Calculated properties

We ran r2SCAN on the (011) Ba<sub>2</sub>Pd<sub>3</sub> surface (Cmce, #64) and found that its work function is 2.20 eV.
When the (211) rock-salt LaO surface (Fm-3m, #225) is calculated with r²SCAN+rVV10, the surface energy is 1.37 J/m2.
We ran r2SCAN on Mg<sub>4</sub>Zn<sub>3</sub>O<sub>7</sub> (P6<sub>3</sub>, #173) and found that its net moment is 0.00 μB/atom.
We ran r2SCAN on WReBe<sub>3</sub>Si (P6<sub>3</sub>mc, #186) and found that its energy of formation is -0.27 eV/atom.